Formula	Symmetry	Case	Functional	Remark	Result
individual Na adatom on a bare (1̄11)-oriented monoclinic ZrO₂ substrate	-	-	transition-state theory on rev-vdW-DF2 with r2SCAN+rVV10's prefactor	the same calculation in r2SCAN+rVV10 missed its lab check on barriers	rate per path of hopping in the easiest direction (25 °C) 320000 s⁻¹; rate per path of hopping in the easiest direction (100 °C) 8.7e+06 s⁻¹; rate per path of hopping in the easiest direction (250 °C) 3.8e+08 s⁻¹; rate per path of hopping in the easiest direction (400 °C) 3.1e+09 s⁻¹
α-aluminium oxide	-	Tc substitutional on Al, charge +1, spin 3/2, about C3 symmetry, nucleus: Al with 6 O at 1.82 to 2.01 Å, 2.86 Å from the atom with the most spin, mean of 3 alike	DFT-HSE06	the isotropic part lacks core polarization	principal ²⁷Al hyperfine value (smallest in size) 4.32 MHz; principal ²⁷Al hyperfine value (middle in size) 4.43 MHz; principal ²⁷Al hyperfine value (largest in size) 6.94 MHz
one Zr atom on defect-free freestanding single-layer 1T-SnS₂	-	-	rev-vdW-DF2 on r2SCAN+rVV10 geometries	the same calculation in r2SCAN+rVV10 missed its lab check; may not be converged; a lower state that displaces an atom of the sheet isn't counted	binding energy (at its deepest site, against the free atom, positive if bound) 6.94 eV
amorphous Ga-Zn-O with Ga:Zn = 5:1	-	Zn atom (bonded to 5 O at 1.91 to 2.45 Å), undefected host, quenched structure no. 3	HSE06 on r2SCAN geometries	such values missed their lab check; a learned potential made the glass	quadrupole coupling C_Q of ⁶⁷Zn 19.0 MHz
initially bare tetragonal SrTiO3(001), TiO2-ended, after replacing 2.5 O per nm² by S	-	reaction O(surface) + H2S(g) → S(surface) + H2O(g), 1.21 nm² cell	rev-vdW-DF2//r2SCAN+rVV10	not checked against measurements; a rebuilt layer, which a real surface needn't reach	mean reaction energy (from zero up to this coverage) -0.24 eV; mean reaction energy (from 0.8 per nm² up to this coverage) -0.45 eV
polar orthorhombic (Pca21) ZrO2 with Be on 3.12% of the cation sites and compensating vacancies on 1.56% of the O sites	-	clamped to the polar phase's (001) plane at +2% biaxial strain, in its own lowest orientation, one quasi-random Zr31BeO63 cell	HSE06 on r2SCAN+rVV10 geometries	not checked against measurements	calculated band gap (counting any defect levels) 5.2 eV
Br/W(110) with 1.2 Br atoms nm⁻² adsorbed on the originally clean surface	-	0.85 nm² slab cell	rev-vdW-DF2//r2SCAN+rVV10	r2SCAN+rVV10 missed its lab check on level shifts	work function 4.74 eV; change in work function from the unmodified surface -0.26 eV
amorphous form of Ga₂O₃	-	Ga atom (bonded to 4 O; to 5 O without the defect; 2.29 Å from the defect) at an O vacancy (charge +2; the missing O was bonded to 4 Ga; nearest metals Ga at 2.1 Å, Ga at 2.2 Å, Ga at 2.3 Å, Ga at 2.5 Å and Ga at 3.4 Å)	LAK on r2SCAN geometries	such values missed their lab check; a learned potential made the glass	quadrupole coupling C_Q of ⁷¹Ga -22.9 MHz
one F atom on free-standing monolayer 1H-WSe2 with two Se vacancies, one in each face and as close as they can be	-	-	transition-state theory on RPBE-D3(0) on r2SCAN+rVV10 geometries	not checked against measurements; bonds of the sheet break open; only between two bound sites, not for getting free; leaving the opening costs more; rough, by a factor of ten or more; no tunnelling	log10 of the rate of crossing the barrier through the sheet in s⁻¹ (from where it lands, 25 °C) -24.1; log10 of the rate of crossing the barrier through the sheet in s⁻¹ (from where it lands, 400 °C) -3.5
SiH₂CH₃ on Si-terminated TaSi₂(101̄2) with a preadsorbed N(CH₃)₂ density of 3.9 × 10¹⁴ cm⁻²	-	slab cell with a surface area of 1.53 nm²	optB88-vdW//rev-vdW-DF2	the same calculation in rev-vdW-DF2 missed its lab check on clean surfaces; the surface itself rearranges	formation energy (against CH4(g), SiH4(g) and H2(g)) -0.41 eV; change in adsorption energy from the clean surface (positive if weaker) 0.21 eV
zinc-blende ZnS	F-43m	Pb on Zn's site, net spin 0 μB at charge +2 and 1 μB at charge +1	DD-r2SCAN	such values missed their lab check	vertical emission energy if radiative (electron capture at charge +2) 2.49 eV; vertical photoionization energy (electron release from charge +1) 3.65 eV; vertical emission energy if radiative (hole capture at charge +1) 0.29 eV; vertical photoionization energy (hole release from charge +2) 1.45 eV
SnS-type SnGeSeTe monolayer with Ge and Te on top and Sn and Se on the bottom	-	after relaxation of an initially polar structure	DFT (LDA)	not checked against measurements	valence band maximum relative to the vacuum above -4.449 eV; conduction band minimum relative to the vacuum above -3.958 eV
germanium (Ge)	-	substitutional As impurity next to a substitutional C impurity, μ_tot(q = 0) = 1 μB, μ_tot(q = -1) = 0 μB	DD-r2SCAN	the pair isn't bound at some charges; such values missed their lab check	relaxation energy (charge 0, from the geometry of charge -1) 0.13 eV; Huang Rhys factor (charge 0, from the geometry of charge -1) 5.6; effective phonon energy (charge 0, along the 0/-1 configuration coordinate) 23 meV; relaxation energy (charge -1, from the geometry of charge 0) 0.11 eV; Huang Rhys factor (charge -1, from the geometry of charge 0) 4.9; effective phonon energy (charge -1, along the 0/-1 configuration coordinate) 22 meV
Bi₃SbTe₆	R3̄m	interstitial Na, ordered alloy, at the chemical-potential limit that minimizes the defect formation energy, μ_Na = -1.78 eV referenced to the element	r2SCAN+rVV10 with HSE06 band edges	a lower state may be missing; not checked against measurements	formation energy with Fermi level at valence band top (charge +1) 0.25 eV; formation energy with Fermi level in mid gap 0.60 eV
orthorhombic Hf0.5Zr0.5O2 between W(001) electrodes with 6.0 more O per nm²	-	O atom (bonded to 2 Zr at 2.02 to 2.20 Å and 1 W at 2.09 Å; 2.4 Å from the defect's centre; 1.8 Å into the orthorhombic Hf0.5Zr0.5O2 from the electrode's outer plane that the polarization points towards) at F on O's site (2.4 Å into the orthorhombic Hf0.5Zr0.5O2 from the electrode's outer plane that the polarization points towards) in a stack	r2SCAN ΔSCF	atoms' shifts narrowly missed their lab check; one small model of the interface; the stack has a lower, rebuilt form	core-level O 1s binding-energy shift (relative to the same atom without the defect) 0.31 eV
tetragonal P42/nmc Hf₀.₅Zr₀.₅O₂ co-doped with Ta on 12.5% of cation sites and N on 6.25% of anion sites	-	zero external stress, random alloy modelled by one Hf₁₄Zr₁₄Ta₄O₆₀N₄ SQS	HSE06 on r2SCAN+rVV10 geometries	not checked against measurements	calculated band gap (counting any defect levels) 4.8 eV
AlIr	Pm3̄m	interstitial Ar diffusion	PBEsol on rescaled r2SCAN geometries	not checked against measurements; the real crystal is probably full of vacancies, unlike this ideal one; the small cell strains the interstitial, raising its energy; the small cell strains the saddle, raising its energy	migration barrier for diffusion in three dimensions (without zero-point energy) 0.40 eV; migration barrier for diffusion in three dimensions (with zero-point energy from r2SCAN) 0.38 eV
cubic yttrium(III) oxide	Ia3̄	Zn substitutional on Y, 6-fold O-coordinated Y site, mean distance 2.28 Å, total magnetic moment 0 μB for q = -1 and 1 μB for q = -2	DD-r2SCAN	it has rearranged away from the named sites; one charge is never the lowest (negative U); such values missed their lab check	relaxation energy (charge -1, from the geometry of charge -2) 1.84 eV
CoCp(CO)2 adsorbed on Si(111), with one CH3 on each top Si atom	-	molecular adsorbate, areal density 0.87 nm⁻²	r2SCAN+rVV10 in VASP	not checked against measurements	adsorption energy (negative if bound) -0.44 eV
ZnMgO₂	Pmc2₁	Be substitutional on Mg, chemically ordered alloy	r2SCAN with HSE06 band edges + a polaron self-interaction correction	-	zero phonon line (electron capture at charge +1) 3.48 eV; relaxation energy (electron capture at charge +1) 1.23 eV; mean phonon energy (electron capture at charge +1) 43 meV; lower bound on the Huang Rhys factor (electron capture at charge +1) 28.6; classical barrier to nonradiative capture (electron capture at charge +1) 1.03 eV; emission width at 300 K (electron capture at charge +1) 0.66 eV
amorphous In-Zn oxide (In:Zn = 2:1)	-	O atom (bonded to 4 In; to 3 In without the defect; 3.08 Å from the defect) at an O vacancy holding two H (charge +2; as one H on metal and a hydroxyl; the missing O was bonded to 3 In and 1 Zn; nearest metals In at 2.1 Å, In at 2.1 Å, In at 2.6 Å, Zn at 2.9 Å and In at 3.2 Å)	DFT-r2SCAN	such values missed their lab check; a learned potential made the glass	quadrupole coupling C_Q of ¹⁷O 2.29 MHz; field-gradient asymmetry η 0.40
hydroxylated monoclinic HfO2(-111), with 2.3 terminal OH and 2.3 bridging OH per nm²	-	surface O atom (bonded to H and Hf, and to Si of the adsorbate; accepting an H bond from O; level with the adsorbate-free surface's top heavy atom) beside intact adsorbed SiH3(NEt2), coverage 0.76 per nm²	r2SCAN on r2SCAN+rVV10 geometries	-	Bader charge of O (ground state) -1.39 e; Bader charge of O (with the core hole, counting its charge) -0.90 e
free-standing wz-AlN(101̄0) (bulk space group P6_3mc, thickness of 6 cation layers)	-	dopants in the surface cation layer: 1 Ga for Al in a bare 3×2 cell of 92 Å²	r2SCAN on r2SCAN+rVV10 geometries	not checked against measurements	solution energy (taking up wurtzite GaN and giving off wurtzite AlN) -0.316 eV per Ga; change on doping in the vacuum-level step (face near the dopants minus far face) 0.04 eV
amorphous In-Ga-O with In:Ga = 2:1	-	Ga atom (bonded to 4 O at 1.81 to 1.87 Å), undefected host, quenched structure no. 6	HSE06 on r2SCAN geometries	such values missed their lab check; a learned potential made the glass	quadrupole coupling C_Q of ⁷¹Ga 15.6 MHz
CdTe (F-43m) with Cl on 3.12% of the Te sites (4.5×10²⁰ cm⁻³)	-	periodic array of neutral dopants, at the undoped r2SCAN+rVV10 lattice, no spin-orbit coupling	HSE06 on r2SCAN geometries	not checked against measurements; the Fermi level is uncertain; the sampled k-points may miss some valleys	Fermi level above the conduction band edge 0.993 eV
amorphous Ga-Zn-O with Ga:Zn = 1:1	-	Ga atom (bonded to 4 O; 3.52 Å from the defect) at an O vacancy (charge 0; the missing O was bonded to 2 Ga and 1 Zn; nearest metals Ga at 1.4 Å, Zn at 1.8 Å, Ga at 2.0 Å, Zn at 3.1 Å and Zn at 3.2 Å)	LAK on r2SCAN geometries	such values missed their lab check; a learned potential made the glass; the sign means little, as η is near 1	quadrupole coupling C_Q of ⁷¹Ga 16.4 MHz
titanium (Ti)	P6₃/mmc	free-standing [0001] NW (diameter 0.44 nm), 4 atoms in one repeat length	PBEsol on rescaled r2SCAN geometries	not checked against measurements	excess energy over the bulk crystal (0 K) 2.366 eV/atom; excess energy per nominal surface area (0 K) 2.44 J/m²
the aqueous cleavage of the Ge-O bond of Ge(OH)F2-OSiH3 (a cluster model of SiGe's oxide) by OH⁻	-	3 further explicit waters, etchant at 1 mol/L, associative path	ωB97M-V/C-PCM//B3LYP-D4	this method missed its lab check	Gibbs energy of the reactant complex relative to the separated reactants (25 °C) -34.2 kJ/mol; Gibbs energy of the first transition state relative to the separated reactants (Ge-O forms, 25 °C) -26.5 kJ/mol; Gibbs energy of the first intermediate relative to the separated reactants (adduct, 25 °C) -33.7 kJ/mol; Gibbs energy of the second transition state relative to the separated reactants (2 H transfers, 25 °C) -29.4 kJ/mol; Gibbs energy of the second intermediate relative to the separated reactants (adduct, 25 °C) -105.3 kJ/mol; Gibbs energy of the third transition state relative to the separated reactants (Ge-O forms, 25 °C) -79.5 kJ/mol
homogeneous gas reaction in which SiH₃OCH₃ and AlH₃ swap ligands to yield SiH₄ and AlH₂(CH₃O)	-	-	ωB97X-D3(BJ)	-	reaction entropy at 298 K and 1 bar -4.0 J/(mol K); zero-point contribution to the reaction enthalpy 2.4 kJ/mol
a-SiO₂ with 4.1 surface OH sites per nm²	-	band of the twist of CH2 bonded to C and N (mixed with the umbrella of CH3 bonded to C; the higher in wavenumber of 2 such; one mode per cell) at the reacting site after the step O-H* + SiMe3(NEt2) → O-SiMe2(NEt2)* + CH4, 1.5 nm² per periodic cell	DFT-PBEsol	such values missed their lab check in r2SCAN+rVV10; one small patch, and a learned potential made the glass; the product may have lower forms	harmonic wavenumber 1323 cm-1
β-silicon nitride	-	P substitutional on Si next to a Ti substitutional on Si, lowest-energy structure taken separately for each charge	DD-r2SCAN	the supercell may bias an open shell's anisotropy; not checked against measurements	slope of the formation energy with tensile biaxial strain in the (001) plane (charge 0) -73 meV/%; slope of the formation energy with tensile strain under uniaxial stress along [100] (charge 0, minimum over orientations) -61 meV/%; slope of the formation energy with tensile strain under uniaxial stress along [100] (charge 0, maximum over orientations) 13 meV/%
amorphous In-Ga-Zn oxide (In:Ga:Zn = 1:2:1)	-	Ga atom (bonded to 4 O; 2.93 Å from the defect) (the lower in coupling of 2 such) at an O vacancy holding one H (charge -1; as H on metal; the missing O was bonded to 2 Ga and 1 Zn; nearest metals Ga at 1.4 Å, Ga at 2.1 Å, Zn at 2.6 Å, Ga at 2.9 Å and Ga at 3.1 Å)	HSE06 on r2SCAN geometries	such values missed their lab check; a learned potential made the glass; it may ionize in a larger cell; metals trap two of the electrons, and in HSE06 such forms are almost never as stable as charge +1	quadrupole coupling C_Q of ⁷¹Ga 11.0 MHz